DFT results

crystal & symmetry & theory & largest spin moment on one atom [μB] \\
\hline
Rb$_2$AgCrCl$_6$ & P1 & DFT-r2SCAN & 2.853 \\